r2SCAN-D4//ωB97X-D3(BJ) run on gas-phase protolysis Ir(EtCp)(chd) + HI → Ir(chd)I + EtCpH, EtCpH: 1-ethylcyclopentadiene, chd: 1,3-cyclohexadiene (remark: the same calculation in ωB97M-V missed its lab check on activation energies; the saddle lies below the separated products) finished: 298 K activation enthalpy for the singlet channel measured from the separated-reactant asymptote = 60.1 kJ mol⁻¹
harmonic transition-state theory on RPBE//rev-vdW-DF2 run on reaction Pt(MeCp)(CH3)3* + H* → Pt(CH3)3* + MeCpH* on Si-terminated PtSi(011) (axes b < a < c), MeCpH: 1-methylcyclopentadiene (remark: the saddle is only one stage's, and another may be higher; a much lower path may exist; DFT didn't follow the whole path) finished: log10 of the forward rate constant in site⁻¹ s⁻¹ at 200 °C and unit coverages = -5.4, log10 of the forward rate constant in site⁻¹ s⁻¹ at 300 °C and unit coverages = -2.5, log10 of the forward rate constant in site⁻¹ s⁻¹ at 400 °C and unit coverages = -0.4, base-10 logarithm of the per-site reverse rate constant in s⁻¹ at 300 °C and unit coverages = -15.6
HSE06 on r2SCAN geometries run on amorphous form of InGaZnO₄, O atom (bonded to 1 In, 1 Ga and 2 Zn; 2.70 Å from the defect) at interstitial H (charge -1; as H on metal; nearest metals Zn at 1.7 Å, Ga at 1.7 Å, Zn at 2.7 Å, Ga at 3.2 Å and Ga at 3.2 Å) (remark: such values missed their lab check; a learned potential made the glass; usually not the lowest form at this charge) finished: NQCC C_Q for ¹⁷O = 1.36 MHz
r2SCAN+rVV10 run on amorphous Al₂O₃ film surface with an areal OH density of 7.2/nm², MoCl5 adsorbed on a full inhibitor layer of ethanol (bound by EtOH + OH* → C2H5O* + H2O; 5.4 per nm²), 1.11 nm² supercell (remark: not checked against measurements; one patch of a glass that a learned potential made; the slab has a lower form) finished: molecular adsorption energy, E(surface + molecule) − E(surface) − E(molecule) = -1.02 eV
harmonic transition-state theory on optB88-vdW//rev-vdW-DF2 run on SiClCH₃(ads) → CH₃(ads) + SiCl(ads) on Mo(110) (remark: the same calculation in rev-vdW-DF2 missed its lab check on barriers) finished: 200 °C forward rate constant, log10(k/s⁻¹) = 8.6, 300 °C forward rate constant, log10(k/s⁻¹) = 9.3, 400 °C forward rate constant, log10(k/s⁻¹) = 9.8, base-10 logarithm of the per-site reverse rate constant in s⁻¹ at 300 °C and unit coverages = 2.5
PBEsol (partly with r2SCAN force constants) + T-matrix and Boltzmann transport run on zinc blende Ge₀.₅Si₀.₅, tantalum substituting for germanium, ordered configuration, -1 charge state, 2 unpaired spins, carrier scattering excluded, defect density 1e20 cm⁻³ (remark: the same calculation in r2SCAN missed its lab check on dopants that give free carriers; leaves out scattering by the defect's spin or reorientation; from a small supercell, whose images affect the defect strongly; the real, disordered material conducts heat much less well) finished: defect contribution to the mean phonon scattering rate at 0.5 THz = 0.085 ns⁻¹, defect contribution to the mean phonon scattering rate at 1 THz = 1.8 ns⁻¹, defect contribution to the mean phonon scattering rate at 1.5 THz = 23 ns⁻¹, defect contribution to the mean phonon scattering rate at 2 THz = 220 ns⁻¹, defect contribution to the mean phonon scattering rate at 3 THz = 93 ns⁻¹, defect contribution to the mean phonon scattering rate at 4 THz = 76 ns⁻¹
DFT-r2SCAN run on amorphous Ga-Zn oxide (Ga:Zn = 1:1), Ga atom (bonded to 4 O; 3.46 Å from the defect) at interstitial H (charge -1; as a hydroxyl; nearest metals Zn at 2.3 Å, Ga at 2.3 Å, Ga at 2.5 Å, Ga at 3.2 Å and Zn at 3.3 Å) (remark: such values missed their lab check; a learned potential made the glass; it may ionize in a larger cell; metals trap two of the electrons, and in HSE06 such forms are almost never as stable as charge +1; includes a lasting rearrangement of the glass) finished: ⁷¹Ga quadrupole coupling constant (C_Q) = -21.0 MHz, EFG tensor asymmetry = 0.47
PBEsol on r2SCAN+rVV10 geometries run on a free-standing (011) film of 8 cation layers cut from non-polar orthorhombic (Pbcn) HfO2, indexed on a 4.9 × 5.7 × 5.2 Å cell, bare (remark: not checked against measurements) finished: surface formation energy (mean of both faces) = 1.70 J/m², total energy relative to the bulk m-phase (P21/c) = 634.9 meV per cation, parent-crystal ΔE vs. bulk monoclinic (P21/c) = 133.1 meV per cation, absolute vacuum-level difference between the two surfaces = 0.00 eV
DFT-r2SCAN run on N segregated at the Σ5 (210)[001] symmetric tilt grain boundary in bcc W, 0.90 nm² per solute atom (remark: only its sign was checked against measurements) finished: ΔW_sep per solute atom (Rice-Wang), solute at the most stable site of either fracture surface, negative for embrittlement = -1.19 eV, change in work of separation per unit area (solute at its most stable site on either fracture surface) = -0.21 J/m²
PBEsol ΔSCF on HSE06+D3(BJ) geometries run on amorphous Al₂O₃ on single-layer MoS₂, O atom (bonded to 1 H at 0.97 Å and 2 Al at 1.76 to 1.96 Å; 2.1 Å into the amorphous Al2O3 from the interface) in a stack (remark: atoms' shifts narrowly missed their lab check; one small model of the interface) finished: E_B − ⟨E_B⟩ for O 1s (average taken inside the amorphous Al₂O₃) = 0.92 eV, initial-state O 1s CLS (vs. a-Al₂O₃ interior average) = 0.51 eV, final-state (relaxation) component of the O 1s chemical shift referenced to the mean peak position inside the amorphous Al₂O₃ = 0.41 eV
DFT-r2SCAN run on Rh (fcc) sigma-7 (321)[1̄11] symmetric tilt grain boundary with Ti solute, solute on the Rh site 3.4 Å away from the interface plane, boundary area of 0.81 nm² per solute atom (remark: this method missed its lab check) finished: energy of the segregated solute minus that of the solute on a substitutional site in bulk Rh = -0.01 eV
TASK on r2SCAN geometries run on CdS (P63mc), I1 stacking fault on (0001), under 3% compressive strain along the plane's normal, counting the work against that constant stress, repeated every 49 Å (remark: not checked against measurements) finished: computed band-gap shrinkage = 0.021 eV, VBM shift relative to the perfect crystal = 0.006 eV, CBM shift relative to the perfect crystal = -0.015 eV
r2SCAN+rVV10 run on 1,3-diisopropyltriazene adsorbed on α-cristobalite SiO2(101) with 4.9 single silanols per nm², coverage 0.61 per nm², intact finished: net charge of the adsorbed species by Bader partitioning = 0.11 e, vacuum-level change caused by the adsorbate = -0.59 eV
LDA on r2SCAN+rVV10 geometries run on a free-standing (101) film of 8 cation layers cut from polar orthorhombic (Pca21) Hf0.5Zr0.5O2, polar axis c, Hf and Zr in alternate planes, 1×2 cell, with 3 × (OH⁻ added on the positive face and H⁺ added on the negative face) per 74 Å² cell (remark: not checked against measurements; includes the effect of the field from its faces' net charge) finished: surface excess energy per unit area relative to the parent crystal and gaseous H₂O at 0 K, averaged over both sides = 1.193 J/m², energy measured from the monoclinic (P21/c) bulk and a reservoir of free H₂O at 0 K = 385.9 meV per cation, H₂O uptake energy of the bare film, normalised to the number of charge pairs placed on its faces (negative if favourable) = -2.642 eV
LAK + Boltzmann transport with a constant relaxation time run on LuSn₂ (Cmcm, orthorhombic), DFT-r2SCAN optimised structure, c_0 < a_0 < b_0 (remark: the same calculation in r2SCAN missed its lab check on Hall coefficients for a constant mean free path; the mean Hall coefficient's sign depends on the scattering that is assumed) finished: initial slope dρ_H/dB of the ordinary Hall resistivity for B ∥ a at 295 K (negative if electron-like) = -0.847 ×10⁻¹⁰ m³/C, low-field ordinary Hall constant at 295 K for a field applied along the b direction (positive if hole-like) = -0.903 ×10⁻¹⁰ m³/C, normal Hall coefficient at 295 K in a weak magnetic field parallel to c (negative for n-type conduction) = -1.05 ×10⁻¹⁰ m³/C, direction-averaged initial slope dρ_H/dB of the ordinary Hall resistivity at 295 K (negative if electron-like) = -0.933 ×10⁻¹⁰ m³/C
LAK on r2SCAN geometries run on amorphous 1:1:4 indium-gallium-zinc oxide, O atom (bonded to 1 In and 2 Zn; to 1 In and 3 Zn without the defect; 2.49 Å from the defect) at an O vacancy holding one H (charge +1; as H on metal; the missing O was bonded to 1 Ga and 3 Zn; nearest metals Ga at 1.7 Å, Zn at 1.9 Å, Zn at 2.5 Å, Zn at 2.6 Å and Zn at 3.2 Å) (remark: such values missed their lab check; a learned potential made the glass; includes a lasting rearrangement of the glass) finished: NQCC C_Q for ¹⁷O = 4.53 MHz